crystal, symmetry, system, measured, theory, remark, result
rhombohedral perovskite AlBiO3, -, -, "density = 8.201 g/cm³ (perovskite, from unit-cell volume)", rev-vdW-DF2, -, calculated density 8.44 g/cc; decomposition energy ΔE_d (compound minus competing phases) 25 meV/atom
Zn2FeAl3O8, R-3m, -, -, DFT (r2SCAN), -, atomic volume 9.7 Å3/atom
TaPd5, Cmmm, -, -, DFT (r2SCAN), -, atomic volume 15.2 Å3/atom
Sc2O2S, P63/mmc, -, -, r²SCAN+D4, -, rigidity modulus 77 GPa; Young's modulus E 198 GPa
Ca5MgO6, C2/m, (131) surface, -, r²SCAN+rVV10, -, VBM depth below vacuum 4.34 eV
AsBi3Se3, P2_1/m, -, -, r²SCAN+rVV10, -, crystal elongation from the Wulff construction 1.68; flatness of the equilibrium crystal shape 1.096; fraction of the Wulff shape covered by the predominant {hkl} family 38 %; weighted surface energy of the Wulff shape 0.31 J/m2; E_f of a 5 nm nanoparticle -0.188 eV per atom; degree of sphericity of the equilibrium crystal habit 0.86
ordered Cd0.6Zn0.4Te0.2Se0.8, Imm2, -, -, NEVPT2, -, ligand-field excitation energy to the ⁴T_1(F) state of cobalt(II) 0.685 eV; d–d excitation energy to the ⁴T_1(P) state of Co(II) 2.26 eV
Au2BaSe4Si, C222_1, -, -, r²SCAN+rVV10, -, theoretical energy gap 1.13 eV
I3NNd2, C2/m, -, -, HSE06+D3, 4f levels left out, theoretical lowest direct bandgap 2.09 eV; theoretical fundamental gap including spin–orbit effects 1.81 eV
AgCd2InS4, Pmn2_1, (120)-oriented surface, -, DFT (r2SCAN), -, surface energy per unit area 0.39 J/m2
C3H3O3N7, P-1, (001)-oriented surface, -, r²SCAN+rVV10, -, surface energy per unit area 0.13 J/m2
Ag2CdSiTe4, I-42m, -, -, hybrid DFT (HSE06), -, theoretical lowest direct bandgap 1.10 eV; theoretical fundamental gap including spin–orbit effects 0.87 eV
Ge4Ni3Rh, P2_1/m, (012)-oriented surface, -, RPBE, -, E_ads(H) from RPBE -0.05 eV
Cr3Si4, I4/mmm, "(001)-oriented surface, ISPIN = 1", -, DFT (r2SCAN), -, surface energy per unit area 2.52 J/m2
Ba4CaCuSi8B4O28, Fmm2, -, -, DFT (r2SCAN), -, calculated density 3.75 g/cc; decomposition energy ΔE_d (compound minus competing phases) 8 meV/atom; cohesive energy per atom 6.37 eV per atom
Ag2CdO4Si, I-4, -, -, hybrid DFT (HSE06), -, atomic volume 14.4 Å3/atom